DFT results

## marcasite-type FeSe2 (space group Pnnm)
r2SCAN results
bulk modulus K: 125 GPa
experiment: bulk modulus = 121.6 GPa (marcasite type (ferroselite), single crystal, 298 K, second-order Birch-Murnaghan fit to 46 GPa, X-ray diffraction under pressure)